B1WC run on ordered Sc2Te0.5Se2.5 (#5) (remark: doubtful: it includes the strain energy of another functional's geometry) finished: mixing energy relative to Sc2Te3 and Sc2Se3 in the R-3c structure = 15.01 meV/atom